First-principles data

PBEsol on rescaled r²SCAN geometries run on Nb (No. 229), B trapped at a vacancy, equilibrated vacancies, P_B2H6 = P_H2 = 1 bar, provided no compound phase forms (remark: not checked against measurements; beyond the dilute limit, so only a formal value) finished: log₁₀ ceq (dissolved B atoms per host atom, T = 400 °C) = -1.7, log₁₀ ceq (dissolved B atoms per host atom, T = 800 °C) = 1.9